{"compound": "Ru2RhNi2Al5", "space_group": "#166", "method": "SevenNet-l3i5 (machine-learned potential)", "heat of formation [eV atom⁻¹]": -0.81}
{"compound": "SrZrSb2", "space_group": "#166", "method": "BLYP", "remark": "doubtful: it includes the strain energy of another functional's geometry", "heat of formation [eV atom⁻¹]": -0.89}